crystal	space group	case	method	remark	result
Cu2SiSe2S	Cmc21	(110) surface, ending in SiSeS over Cu	DFT (r2SCAN)	-	theoretical gap at face 0.85 eV
BeO	P63mc	W migration by the interstitial mechanism, wurtzite, charge +2, unpaired electrons: 2	hybrid DFT (HSE06)	-	migration barrier (within the (0 0 1) plane) 1.49 eV
double perovskite strontium zinc tungstate	P2$_{1}$/c	N-for-O substitution, Wyck. 4e, frac. coords [0.27, 0.72, 0.03]	r²SCAN with HSE06 band edges	The perfect crystal gains by a distortion that a defect or a carrier set off in another calculation, so it is probably unstable at 0 K, and these numbers are for the undistorted form	unpaired electrons (charge +3) 0.00; unpaired electrons (charge +2) 1; unpaired electrons (charge +1) 0.00; unpaired electrons (charge -1) 0.00
Fe$_{2}$Se$_{3}$V	P2$_{1}$/m	-	hybrid DFT (HSE06)	-	theoretical layer band gap 0.68 eV
Gd$_{x}$Ho$_{1-x}$TaO$_{4}$ (x = 0.5)	P2/c	randomly mixed alloy	DFT (r2SCAN)	-	mixing energy 1.4 meV/atom; interaction parameter 0.035 eV per shared site; net spin moment without the 4f moments of Ho 0.00 μB/atom; density 9.10 g/cm³; volume above Vegard's law 0.0 %
Ni$_{2}$Ta	I4/mmm	(101)-oriented surface, Ni termination above Ta	DFT (r2SCAN)	-	work function 4.94 eV
ordered ZnTe$_{0.2}$Se$_{0.8}$	I-4m2	(001)-oriented surface, half a plane of Zn termination above Se, Zn and Te, from the bulk band edges	DFT (r2SCAN)	-	ionization potential 5.39 eV
monoclinic hafnium oxide	-	pair made of a F-for-O substitution and a Ba-for-Hf substitution	hybrid DFT (HSE06)	shallow levels aren't counted	lowest stable charge -3 e
Ag$_{2}$GeTe$_{4}$Zn	I-4	(110)-oriented surface, AgGeTe$_{2}$ termination above Te, from the bulk band edges	r²SCAN+rVV10	-	ionization potential 4.88 eV
LaMnNiGe2	I-4m2	(001) surface, ending in La over Ge	DFT (r2SCAN)	-	work function 2.27 eV
alpha-Al2O3	R-3c	Ge on Al's site next to a vacancy of O	hybrid DFT (HSE06)	Ge_Al–v_O can rearrange into a lower defect; shallow levels aren't counted	highest stable charge 3 e
Cd$_{2}$HgS$_{3}$	Cmc2$_{1}$	Hg monovacancy	r²SCAN+rVV10 with HSE06 band edges	further charges may be stable	unpaired electrons (charge +2) 0.00; unpaired electrons (charge 0) 0.00; unpaired electrons (charge -1) 1; unpaired electrons (charge -2) 0.00
CdIn4As4S	R3m	As vacancy, site 3a at 0 0 0.95, in the growth that favours it most	r²SCAN+rVV10 with HSE06 band edges	further charges may be stable	formation energy with Fermi level in mid gap 1.58 eV
Sr3Ga4	Immm	(013) surface, ending in Sr over Ga	DFT (r2SCAN)	-	tensile surface stress averaged over directions 0.5 N/m
chalcopyrite zinc silicon arsenide	-	Nd-for-Zn substitution	r²SCAN with HSE06 band edges	4f levels left out	transition level above valence band (+1/0) 1.49 eV; transition level below conduction band (+1/0) 0.28 eV; transition level above valence band (0/-1) 1.58 eV; transition level below conduction band (0/-1) 0.19 eV
RuGa3	P42/mnm	(100) surface, ending in RuGa2 over RuGa2	DFT (r2SCAN)	-	work function 4.37 eV